DFT results

## CH3NH2 adsorbed on Si-terminated IrSi(011) (axes b < a < c)
detailed balance with unit sticking on r2SCAN+rVV10//rev-vdW-DF2 results
remark: the same calculation in rev-vdW-DF2 missed its lab check on binding energies
log10 k_des (s⁻¹) at 200 °C: -1.6
log10 k_des (s⁻¹) at 300 °C: 1.5
log10 k_des (s⁻¹) at 400 °C: 3.7